Calculated properties

DFT-PBE run on HfVSe4, 2D sheet, -1% uniaxial strain along a shortest lattice vector finished: WF = 5.4 eV
PBEsol+SOC run on WS2, 2D sheet, +2% biaxial strain in its plane finished: WF = 5.7 eV
HSEsol run on HfSnSe2Te2, 2D sheet (remark: doubtful: this k-mesh is coarse for a metal) finished: WF = 5.5 eV
DFT-PBEsol run on GeSc2Te4, 2D sheet (remark: doubtful) finished: WF = 5.0 eV
DFT-PBE run on HfSnS2Se2, 2D sheet (remark: doubtful) finished: WF = 6.3 eV
rev-vdW-DF2 run on GeSc2SeTe3, 2D sheet, +1% biaxial strain in its plane (remark: doubtful) finished: WF = 4.9 eV
DFT (LDA) run on TiVSe2Te2, sheet, +2% biaxial strain in its plane (remark: doubtful) finished: WF = 4.9 eV
DFT-PBEsol run on NbWTe4, 2D sheet, +3% uniaxial strain in its plane, at right angles to a shortest lattice vector, other dimensions held finished: WF = 5.0 eV
DFT-PBEsol run on MgC12, sheet (remark: doubtful) finished: WF = 4.0 eV
rVV10 run on PbSiSe2Te, 2D sheet (remark: doubtful) finished: WF = 6.0 eV
DFT-PBEsol run on ZrTe2, 2D sheet, +1% uniaxial strain along a shortest lattice vector finished: WF = 4.9 eV
DFT-PBEsol run on MoReS4, 2D sheet finished: WF = 4.5 eV
DFT (r2SCAN) run on MoZrSe4, sheet finished: WF = 5.9 eV
DFT (LDA) run on HfZrSe2Te2, 2D sheet finished: WF = 5.1 eV
DFT-PBE run on Re2VS4Se2, 2D sheet, +4% biaxial strain in its plane (remark: doubtful) finished: WF = 4.3 eV
HSE03 run on Ta2Se3S, 2D sheet (remark: doubtful: this k-mesh is coarse for a metal) finished: WF = 5.7 eV
DFT-PBEsol run on MnPS3, 2D sheet (remark: not the ground state; doubtful) finished: WF = 5.1 eV
DFT (LDA) run on YCI, 2D sheet finished: WF = 4.6 eV
hybrid DFT (HSE06) run on Hf3SnSe4Te4, 2D sheet (remark: doubtful: this k-mesh is coarse for a metal) finished: WF = 5.2 eV
DFT (r2SCAN) run on SbI2, 2D sheet finished: WF = 4.7 eV
DFT-PBEsol run on CoBrCl, 2D sheet, +0.5% biaxial strain in its plane finished: WF = 5.9 eV
DFT-PBEsol run on CuO, 2D sheet finished: WF = 5.0 eV
DFT-PBE run on HfZrMoSe6, sheet finished: WF = 5.3 eV
DFT-PBE run on Hf2TaS2Se4, sheet, +0.75% biaxial strain in its plane finished: WF = 5.0 eV